Compound, Space group, System, Functional, Remark, Result
monoclinic HfO2, #14, "Ru(Hf) defect, charge -3, spin 1/2, about C1 symmetry, nucleus: Ru with 4 O at 2.02 to 2.13 Å and 1 Hf at 2.67 Å, part of the defect and with the most spin", HSE06, "transition-metal guests' couplings missed their lab check; this charge is never the stable one; the orbital term is left out, and may be large", A_iso(¹⁰¹Ru) -159 MHz; b(¹⁰¹Ru) [A∥ = a + 2b] -24.2 MHz
"O-site vacancy in amorphous quaternary In–Ga–Zn–O, In:Ga:Zn = 1:1:2", -, "Fermi level at the conduction band minimum, against ½O2", r2SCAN, a learned potential made the glass; not checked against measurements, "standard deviation over samples of the formation energy at the most stable site, charge +2 0.23 eV; standard deviation over samples of the formation energy at the most stable site, charge 0 0.18 eV"
non-crystalline Al2O3 carrying 7.2 fluorine atoms per nm² of surface, -, "Hf atom (bonded to 4 Cl, and to F and O of the surface) of intact adsorbed HfCl4, coverage 0.90 per nm²", r2SCAN ΔSCF on r2SCAN+rVV10 geometries, "its lab check passed, but had no case like this; one small patch, and a learned potential made the glass; the surface is metastable, as it has a lower form; its calibration, in a metal, may not carry over; at best metastable, as a reacted form is lower; less sure for a transition metal in a compound", BE(Hf 4f7/2) relative to E_vac of the surface prior to adsorption (single-line experimental calibration) 23.32 eV
N occupying the oxygen site in a-InGaZnO4, -, "at an O site originally bonded to Ga at 1.93 Å, Zn at 1.95 Å, Ga at 1.97 Å", HISS, "a learned potential made the glass; not checked against measurements, and a related check on crystals missed; one site in one model", "reaction energy Er for occupying the vacant O site from ½N2 (charge state going from 0 to -1, electron chemical potential at the CBM, negative if downhill) 0.17 eV; reaction energy Er for occupying the vacant O site from ½N2 (charge state going from +2 to -1, electron chemical potential at the CBM, negative if downhill) 0.80 eV"
amorphous Si3N4 with surface densities of 4.3 NH2 and 4.3 NH per nm², -, "reaction N-H* + Ru(chd)(CO)3 → N-Ru(CO)3(chd·H)* (Ru(chd)(CO)3 = tricarbonyl(1,3-cyclohexadiene)ruthenium), 1.16 nm² cell, gas at 10 Pa", transition-state theory on rev-vdW-DF2//r2SCAN+rVV10, this method missed its lab check on sticking probabilities; a lower path may exist; its edge-sharing tetrahedra may be unusually reactive; one patch of a glass that a learned potential made; the slab has a lower form; with estimated vibrations, decadic logarithm of the rate coefficient in s⁻¹ for reaction out of the adsorbed state at 250 °C -8.1
amorphous Ga2O3, -, "Ga atom (bonded to 4 O at 1.80 to 1.85 Å) (the higher in coupling of 2 such), defect-free, quenched sample 4", r2SCAN with semicore states, such values missed their lab check; a learned potential made the glass, ⁷¹Ga NMR quadrupolar coupling parameter C_Q 10.4 MHz
Rh2B, #62, -, RPBE//rev-vdW-DF2, not checked against measurements, heat of formation at 298 K from harmonic phonons -0.227 eV/atom
the reaction CH3OH* → CH3O* + H* on Ru(0001) precovered with 1.3 PhEt per nm², -, "1.59 nm² cell, PhEt: ethylbenzene", RPBE//rev-vdW-DF2, not checked against measurements, reaction energy with each species adsorbed separately -0.40 eV